Q: What does r2SCAN+rVV10 with HSE06 band edges give for Fd-3m C(100) on P63/mmc Na3P(0001), fit 3?
A: The valence offset (film less substrate) is -1.49 eV and the conduction offset (film less substrate) is 2.66 eV.

Q: What does r2SCAN+rVV10 with HSE06 band edges give for cubic CeO2 (111) on hexagonal MoS2 (0001)?
A: The valence offset (film less substrate) is -1.80 eV and the conduction offset (film less substrate) is 0.229 eV.

Q: What does r2SCAN+rVV10 with HSE06 band edges give for tetragonal Ba2SnO4 (001) on cubic SrS (100)?
A: The valence offset (film less substrate) is -1.35 eV and the conduction offset (film less substrate) is -0.342 eV.

Task: estimate the r2SCAN+rVV10 with HSE06 band edges result for cubic K3AuO (110) on cubic La2Sn2O7 (100).
Answer: valence offset (film less substrate) 1.77 eV and conduction offset (film less substrate) -1.26 eV

Q: What does r2SCAN+rVV10 with HSE06 band edges give for orthorhombic Ca3Ti2O7 (100) on cubic SrTiO3 (100)?
A: The valence offset (film less substrate) is -0.454 eV and the conduction offset (film less substrate) is 0.243 eV.

Q: What does r2SCAN+rVV10 with HSE06 band edges give for orthorhombic K2Se3 (110) on cubic BaF2 (111)?
A: The valence offset (film less substrate) is 4.14 eV and the conduction offset (film less substrate) is -3.21 eV.

Q: What does r2SCAN+rVV10 with HSE06 band edges give for Fm-3m CaF2(110) on P42/mnm SnO2(110), fit 2?
A: The valence offset (film less substrate) is -1.79 eV and the conduction offset (film less substrate) is 4.85 eV.

Q: What does r2SCAN+rVV10 with HSE06 band edges give for Pnna BiTaO4(010) on Fd-3m MgAl2O4(111)?
A: The valence offset (film less substrate) is 0.742 eV and the conduction offset (film less substrate) is -2.31 eV.

Task: estimate the r2SCAN+rVV10 with HSE06 band edges result for cubic GaP (110) on rhombohedral Bi2Te3 (0001), lattice match 2.
Answer: valence offset (film less substrate) -0.0519 eV and conduction offset (film less substrate) 1.90 eV

Task: estimate the r2SCAN+rVV10 with HSE06 band edges result for orthorhombic RuAs2 (001) on hexagonal ZnO (10-10).
Answer: valence offset (film less substrate) 2.04 eV and conduction offset (film less substrate) 0.512 eV

Q: What does r2SCAN+rVV10 with HSE06 band edges give for tetragonal BaTiO3 (100) on orthorhombic Pb2OClF (010)?
A: The valence offset (film less substrate) is -0.0903 eV and the conduction offset (film less substrate) is -0.142 eV.

Q: What does r2SCAN+rVV10 with HSE06 band edges give for hexagonal LiO (11-20) on tetragonal CuAlSe2 (110), lattice match 2?
A: The valence offset (film less substrate) is -0.720 eV and the conduction offset (film less substrate) is 1.33 eV.

Q: What does r2SCAN+rVV10 with HSE06 band edges give for F-43m ScPtSb(100) on Pm-3m SrTiO3(100), fit 2?
A: The valence offset (film less substrate) is 3.64 eV and the conduction offset (film less substrate) is 1.08 eV.

Task: estimate the r2SCAN+rVV10 with HSE06 band edges result for cubic BaSnO3 (100) on cubic MgO (100).
Answer: valence offset (film less substrate) -0.153 eV and conduction offset (film less substrate) -4.26 eV

Q: What does r2SCAN+rVV10 with HSE06 band edges give for cubic Li2S (111) on hexagonal MoSe2 (0001)?
A: The valence offset (film less substrate) is 0.368 eV and the conduction offset (film less substrate) is 3.29 eV.

Task: estimate the r2SCAN+rVV10 with HSE06 band edges result for Fm-3m HfO2(110) on R-3 CaMgC2O6(10-11).
Answer: valence offset (film less substrate) 1.77 eV and conduction offset (film less substrate) 0.00808 eV

Task: estimate the r2SCAN+rVV10 with HSE06 band edges result for monoclinic NdSe2 (100) on cubic SrTiO3 (100) (remark: 4f levels left out).
Answer: valence offset (film less substrate) 2.54 eV and conduction offset (film less substrate) -0.350 eV

Q: What does r2SCAN+rVV10 with HSE06 band edges give for Pnma MoO3(100) on Fm-3m TmN(100) (remark: 4f levels left out)?
A: The valence offset (film less substrate) is -2.19 eV and the conduction offset (film less substrate) is 0.0811 eV.

Task: estimate the r2SCAN+rVV10 with HSE06 band edges result for tetragonal HfGeO4 (103) on trigonal CaCd2Sb2 (10-11).
Answer: valence offset (film less substrate) -3.34 eV and conduction offset (film less substrate) 2.32 eV

Task: estimate the r2SCAN+rVV10 with HSE06 band edges result for tetragonal Ba2ZnN2 (001) on orthorhombic PtGeSe (010).
Answer: valence offset (film less substrate) 0.395 eV and conduction offset (film less substrate) 0.682 eV

Task: estimate the r2SCAN+rVV10 with HSE06 band edges result for rhombohedral NaInS2 (10-11) on rhombohedral YOF (0001).
Answer: valence offset (film less substrate) 1.46 eV and conduction offset (film less substrate) -2.40 eV

Q: What does r2SCAN+rVV10 with HSE06 band edges give for orthorhombic CrSBr (001) on cubic Ge (110)?
A: The valence offset (film less substrate) is -1.33 eV and the conduction offset (film less substrate) is -0.269 eV.

Task: estimate the r2SCAN+rVV10 with HSE06 band edges result for cubic TiCoSb (110) on tetragonal CuGaS2 (110).
Answer: valence offset (film less substrate) 0.172 eV and conduction offset (film less substrate) -0.612 eV

Task: estimate the r2SCAN+rVV10 with HSE06 band edges result for tetragonal ZrSiO4 (100) on cubic InAs (110).
Answer: valence offset (film less substrate) -3.74 eV and conduction offset (film less substrate) 2.46 eV

Q: What does r2SCAN+rVV10 with HSE06 band edges give for orthorhombic Zn2SnO4 (101) [spinel (111)] on hexagonal ZnO (10-10)?
A: The valence offset (film less substrate) is -0.155 eV and the conduction offset (film less substrate) is 0.139 eV.

Task: estimate the r2SCAN+rVV10 with HSE06 band edges result for rhombohedral KDyS2 (0001) on tetragonal KN3 (100) (remark: 4f levels left out).
Answer: valence offset (film less substrate) 1.81 eV and conduction offset (film less substrate) -0.553 eV

Q: What does r2SCAN+rVV10 with HSE06 band edges give for orthorhombic RbO (001) on monoclinic Cu2GeS3 (010)?
A: The valence offset (film less substrate) is -0.221 eV and the conduction offset (film less substrate) is 2.05 eV.

Task: estimate the r2SCAN+rVV10 with HSE06 band edges result for I-42m Cu2CdSnTe4(001) on F-43m ScNiSb(100).
Answer: valence offset (film less substrate) -0.445 eV and conduction offset (film less substrate) -0.293 eV

Task: estimate the r2SCAN+rVV10 with HSE06 band edges result for orthorhombic SiS2 (010) on orthorhombic Sr3Sn2O7 (100), lattice match 2.
Answer: valence offset (film less substrate) -1.77 eV and conduction offset (film less substrate) -2.02 eV

Task: estimate the r2SCAN+rVV10 with HSE06 band edges result for P63/mmc LiNbO2(0001) on Pn-3m Cu2O(111).
Answer: valence offset (film less substrate) 1.01 eV and conduction offset (film less substrate) 1.41 eV

Task: estimate the r2SCAN+rVV10 with HSE06 band edges result for hexagonal WS2 (0001) on monoclinic ScAl3N4 (010) [wurtzite (11-20)].
Answer: valence offset (film less substrate) 0.686 eV and conduction offset (film less substrate) -2.85 eV

Q: What does r2SCAN+rVV10 with HSE06 band edges give for orthorhombic Cu2ZnSiS4 (110) on tetragonal HfSiO4 (110)?
A: The valence offset (film less substrate) is 4.07 eV and the conduction offset (film less substrate) is -0.517 eV.